Calculated properties

cubic double perovskite Sr2ScTaO6
functional: DFT-HSE06
computed E_g: 4.8 eV

Mn3SiO8 (space group Cmmm, no. 65)
functional: DFT-HSE06
computed E_g: 2.0 eV

Tl4GeTe3 (space group I4/mcm, no. 140)
functional: DFT-PBE
computed E_g: 0.0 eV

copper(I) bromide-IV
functional: DFT-HSE06
computed E_g: 2.5 eV
measured: CuBr (F-43m): band gap 2.94 eV (298 K)

arsenopyrite-type rhodium diphosphide (space group P21/c, no. 14)
functional: r²SCAN+rVV10
computed E_g: 0.5 eV
measured: optical gap 1.0 eV (powder, 298 K, approximate, diffuse reflectance)

cesium phosphate (space group Pmmn, no. 59)
functional: DFT-PBE
computed E_g: 3.7 eV

EuSiO3 (space group P212121)
functional: DFT-r2SCAN
computed E_g: 0.4 eV

SiO(SO4) (space group I212121, no. 24)
functional: DFT-HSE06
computed E_g: 7.3 eV

AgMgGaF6 (space group Imma, no. 74)
functional: DFT-HSE06
computed E_g: 4.9 eV

SrHg(CO3)2 (space group P21/c, no. 14)
functional: DFT-HSE06
computed E_g: 4.7 eV

wolframite-type indium vanadate
functional: DFT-HSE06
computed E_g: 3.0 eV

BeSbF5 (space group Pna21, no. 33)
functional: r²SCAN+rVV10
computed E_g: 5.2 eV

BaMg3Zn2 (space group P6/mmm)
functional: DFT-r2SCAN
computed E_g: 0.0 eV

hexagonal LiZnSb (space group P63mc)
functional: DFT-r2SCAN
computed E_g: 0.8 eV

NaCuSe (space group P63/mmc, no. 194)
functional: DFT-HSE06
computed E_g: 1.1 eV

BeSiO3 (space group Ibca, no. 73)
functional: DFT-HSE06
computed E_g: 7.7 eV